[DFT (LDA)] Se4 Ti3 (space group P6_3/m): DOS near EF (about ±0.4 eV) = 0.616 states/eV per atom
[PET-OMat-S (machine-learned potential)] CrB-type tantalum monoboride(100) surface, film 8.2 angstroms in thickness: surface energy γ = 3.8 J/m²